DFT results

Within r2SCAN+rVV10, the reaction Si-N + HBr → Si-Br + H-N of one molecule with one Si-N bond in glassy Hf2Si2O5N2 (at one 1.69 Å bond picked for a low transition state, with the attacked Si bonded to 3 O and 1 N, and the leaving N to 1 Si and 3 Hf at angles of 95°, 97° and 138° to the bond, in the product) (remark: a learned potential made the glass; the molecule splits at another bond first; the attacked bond doesn't fully break) is found to have a distance from the attacked Si to the leaving N of 1.76 Å, a distance from the attacked Si to the molecule's Br of 2.37 Å, a distance from the molecule's Br to the transferred H of 3.23 Å and a distance from the leaving N to the transferred H of 1.04 Å. Within r2SCAN+rVV10, the reaction Si-N + HBr → Si-Br + H-N of one molecule with one Si-N bond in glassy Si4O5N2 (at one 1.62 Å bond picked for a low transition state, with the attacked Si bonded to 4 N, and the leaving N to 2 Si at an angle of 142° to the bond, in the product) (remark: a learned potential made the glass; the attacked bond doesn't fully break) is found to have a distance from the attacked Si to the leaving N of 1.81 Å, a distance from the attacked Si to the molecule's Br of 2.28 Å, a distance from the molecule's Br to the transferred H of 3.91 Å and a distance from the leaving N to the transferred H of 1.02 Å.